Simulation summary

alpha-molybdenum trioxide, Al_{i}, chemical potentials referenced to the elemental phases | HSE06 (remark: a lower state may be missing; not checked against measurements) | defect formation energy E^f for a mid-gap Fermi level: -6.45 eV | ground-state defect charge for EF − EV = Eg/2: 3 e | energy of formation for net charge +3 with the electron chemical potential at the VBM: -11.73 eV | energy of formation for net charge +2 with the electron chemical potential at the VBM: -9.54 eV | energy of formation for net charge +1 with the electron chemical potential at the VBM: -7.08 eV | energy of formation for net charge 0 with the electron chemical potential at the VBM: -4.42 eV
ordered Ga0.875Al0.125As in No. 216, N_{i}, ordered structure, atoms exchanged with the bulk elements | HSE06 (remark: a lower state may be missing; not checked against measurements) | defect formation energy E^f for a mid-gap Fermi level: 2.27 eV | ground-state defect charge for EF − EV = Eg/2: 0.00 e | energy of formation for net charge 0 with the electron chemical potential at the VBM: 2.27 eV | energy of formation for net charge -1 with the electron chemical potential at the VBM: 3.34 eV